Calculations on Cd4Se3Te(11-20) surface (R3m) (6.6 Å film) with HISS yield an electron affinity χ of 3.7 eV. With HLE16, we obtain for stannite-type InZn2CuS4(100) surface (8.1 Å film) an electron affinity χ of 4.4 eV. Calculations on the (11-20) surface of YScAl2N4 (R3m) (4.7 Å film) with HSE06 yield an electron affinity χ of 2.2 eV. Calculations on AlIn4PAs4(100) surface (I-4m2) (4.2 Å film) with PBEsol yield an electron affinity χ of 3.7 eV. With HSE06, we obtain for Al3InBAs5(11-20) surface (R3m) (7.9 Å film) an electron affinity χ of 3.9 eV. Calculations on HgCaO2(11-20) surface (P63/mmc) (5.3 Å film) with r2SCAN+D3(BJ)-ATM yield an electron affinity χ of 2.1 eV. Calculations on a (110) film of CaSnO3 (about 12 Å thick (on the ordered crystal's own axes), with Sr for the outermost Ca) with PBEsol (remark: doubtful: the cells may differ in a second way, such as a distortion that only some of them made, so their differences needn't come from the stated change) yield an electron affinity χ of 3.3 eV. Calculations on the (010) surface of In5NP3As (Cm) (6.1 Å film) with HSE06 yield an electron affinity χ of 4.1 eV. With LDA, we obtain for InSb3Se6(010) surface (P21/m) (4.1 Å film) an electron affinity χ of 4.0 eV. With LDA, we obtain for a sheet of SiTe (Cmc21) (1 layer) an electron affinity χ of 4.2 eV. With PBEsol, we obtain for WYN3(001) surface (C2/c) (5.8 Å film) an electron affinity χ of 3.7 eV. Calculations on PtLa6Se5(010) surface (C2/m) (6.4 Å film) with r²SCAN yield an electron affinity χ of 2.6 eV.